DFT results

α-cristobalite SiO2(101) surface with 4.9 single silanols/nm², etch step (*O)SnF3 + HF(g) → *OH + SnF4(g) (HF breaking the last Sn-O back bond; once the site has reacted with 2 HF; Sn in place of the reacting Si atom; the site also has a dative bond to *OH), supercell cross-section 1.63 nm² by HSE06-D3(BJ)//r2SCAN+rVV10 with a ωB97M-V cluster correction (remark: not checked against measurements) -> pre-reaction adsorption energy (negative = favorable) -0.60 eV, ΣE(isolated products) − ΣE(isolated reactants) 1.16 eV, ΔE_rxn from isolated reactants to adsorbed products (before desorption) -0.02 eV, energy required to desorb the volatile reaction product 1.18 eV
Si(100)(2×1)-Cl, one Cl atop each dimer atom, etch step (*Ge)(*Si)(*SiCl)SiCl + Cl(g) → (*Ge)(*SiCl)SiCl2 + *Si• (Cl• breaking the Si-Si back bond; Ge in place of one of the site's Si neighbours), 1.18 nm^2 surface supercell by HSE06-D3(BJ)//r2SCAN+rVV10 with a ωB97M-V cluster correction (remark: not checked against measurements; without the halogen atom's spin-orbit coupling) -> pre-reaction adsorption energy, negative for a bound state -0.10 eV, product energy with respect to the separated reactants -1.37 eV
Ge(001)-(2×1):Cl surface, apart from the reacting sites, reaction GeCl2(g) → GeCl2* (addition to dangling bonds; the Ge atom bridges the two sites) at the two atoms of one dimer (bare Ge and bare Ge), periodic surface cell, 2.56 nm² by HSE06-D3(BJ)//r2SCAN+rVV10 with a ωB97M-V cluster correction (remark: not checked against measurements; one of the step's bonds has already formed) -> adsorption energy prior to reaction, negative for binding -0.52 eV
(100) surface of LiF, ligand transfer F* + AlCl2(CH3) → Cl* + AlFCl(CH3), which hands Cl to a top Li atom (originally bonded to 5 F), 1.18 nm^2 surface supercell by r2SCAN+rVV10 (remark: not checked against measurements) -> pre-reaction adsorption energy, negative for a bound state -1.67 eV, energy change of reaction, separated reactants to products after desorption 0.05 eV, energy of reaction from the isolated reactants to the adsorbed products, without desorption -1.64 eV, reaction energy of the product desorption step 1.69 eV
hydroxylated cubic bixbyite In2O3(111) with 3.4 bridging OH groups per nm², reaction O-H* + InBr3 → O-InBr2* + HBr (first ligand exchange), periodic surface cell, 1.78 nm² by ωB97M-V//r2SCAN+rVV10 (remark: not checked against measurements) -> adsorption energy prior to reaction, negative for binding -2.58 eV, energy change on going from the separated reactants to the separated products -0.24 eV, E_rxn at the most stable site found (separated products vs. separated reactants) -0.53 eV, energy of reaction from isolated reactants to adsorbed products, before any product desorbs -0.60 eV, E_des (product) 0.36 eV
(0001) surface of LaF3, ligand transfer F* + HI → I* + HF, which hands I to a top La atom (originally bonded to 9 F), 1.33 nm^2 surface supercell by ωB97M-V//r2SCAN+rVV10 (remark: not checked against measurements; other bonds change too) -> pre-reaction adsorption energy, negative for a bound state -0.28 eV, energy change of reaction, separated reactants to products after desorption -0.23 eV, energy of reaction from the isolated reactants to the adsorbed products, without desorption -0.72 eV, reaction energy of the product desorption step 0.49 eV
Si0.5Ge0.5(100) surface with OH on the Si atom and H on the Ge atom of every dimer, on alternating sides of the dimer row, etch step (*Ge)2(*GeH)Si(OH) + HBr(g) → (*Ge)(*GeH)SiBr(OH) + *GeH (HBr breaking the Si-Ge back bond), central Si with r(Si–O) = 1.66 Å and r(Si–Ge) = 2.39, 2.39, 2.46 Å before reaction, scissile bond 2.39 Å, A_cell = 1.22 nm² by HSE06-D3(BJ)//r2SCAN+rVV10 with a ωB97M-V cluster correction (remark: not checked against measurements; one random arrangement of the alloy) -> pre-reaction adsorption energy (negative = favorable) -0.48 eV, energy of reaction (infinitely separated reactants to product) -0.24 eV
β-ZrF4(100) with one added ZrF4 unit, ligand transfer F* + BCl3 → Cl* + BFCl2, which hands Cl to the added Zr atom (originally bonded to 6 F), 1.54 nm² cell by RPBE//r2SCAN+rVV10 (remark: not checked against measurements) -> pre-reaction adsorption energy, negative for a bound state 0.25 eV, energy change of reaction, separated reactants to products after desorption -0.17 eV, energy of reaction from the isolated reactants to the adsorbed products, without desorption 0.16 eV, reaction energy of the product desorption step -0.33 eV